crystal & symmetry & system & method & frequency of the lowest Γ-point optical mode (negative values denote imaginary frequencies) [cm⁻¹] \\
\hline
monoclinic BiSbSTeSe & Cm & +2% biaxial strain in the (100) plane, other dimensions held & rVV10 & -41.11 \\
tetragonal HfIn$_2$Tl & I$\bar{4}$m2 & - & PET-OMat-S (machine-learned potential) & 49.71 \\
rhombohedral Cu$_5$S$_2$SeTe$_2$ & R3m & - & r2SCAN meta-GGA & 31.18 \\
cubic AuIn$_2$ & Fm$\bar{3}$m & +1% biaxial strain in the (110) plane & HSE06 hybrid DFT & 108.5 \\